DFT results

Q: What does GGA-PBEsol give for Ag₂LuGaSe₂Te₂ [C2]?
A: The average volume per atom is 28.9 Å³ per atom.

Task: estimate the CHGNet 0.3.0 (machine-learned potential) result for Lu₂AsBi [R3̄m] (+2.4% biaxial strain parallel to (0001)) (remark: without LO-TO splitting).
Answer: top zone-centre optical mode 134 cm-1

Task: estimate the r²SCAN result for W3Si2 [P4/mbm].
Answer: ΔH_f 0.03 eV atom⁻¹

Q: What does DD-RSH-CAM give for tricalcium aluminate [I4/mmm]?
A: The calculated band gap E_g is 6.02 eV.

Q: What does rVV10 give for Ca2HgNSb [P4/mmm]?
A: The average volume per atom is 22.5 Å³ per atom.

Task: estimate the HSE result for LiNbO2 [P63/mmc] (-1% uniaxial strain along [11-20]).
Answer: calculated band gap E_g 2.34 eV

Q: What does LDA give for ZrNiCuAl intermetallic [F4̄3m]?
A: The average volume per atom is 13.9 Å³ per atom.

Q: What does MACE-MPA-0 (machine-learned potential) give for Ag₄CuAl₅ intermetallic [P6̄m2]?
A: The bulk modulus K is 80 GPa.